r2SCAN+rVV10 gives the (1 1 0) surface plane of CoNbTa in #69 (8.5 Å thick film) (remark: doubtful: it includes the strain energy of another functional's geometry) an E_surf of 3.19 J m-2.
r2SCAN meta-GGA predicts that the (1 0 0) surface plane of AsCuIn2S2 in #119 (8.1 Å thick film) has an ionization potential of 4.81 eV.